Calculated properties

MnRhP in Pnma, (010) surface, 7.2 Å film | r²SCAN | density of states within about 0.2 eV of the Fermi level 0.598 states/eV per atom | spin polarisation near the Fermi level 3.63 % | largest spin moment on one atom 3.989 μB